| compound | space group | system | method | electron affinity [eV] | measured |
|---|---|---|---|---|---|
| alpha-diiron trioxide | - | (11$\bar{2}$0)-oriented surface, 9.4 Å thick layer | DFT (r2SCAN) | 5.72 | Fe2O3 (α, R-3c): electron affinity 4.5 eV |
| TiP$_{2}$S$_{6}$ | R3, no. 146 | freestanding sheet, 2 monolayers | EV93 | 4.63 | - |
| tricalcium dinitride (Ca$_{3}$N$_{2}$) | P$\bar{3}$m1, no. 164 | (10$\bar{1}$1)-oriented surface, 17.8 Å thick layer | DFT (r2SCAN) | 1.29 | - |
| SrTl$_{2}$O$_{2}$ | R$\bar{3}$m, no. 166 | freestanding sheet, 3 monolayers | r²SCAN+D4 | 2.95 | - |